{"compound": "monoclinic BaCuMnTe₃", "space_group": "P2₁/m, monoclinic", "method": "SevenNet-0 (machine-learned potential)", "enthalpy of formation [eV per atom]": -0.70}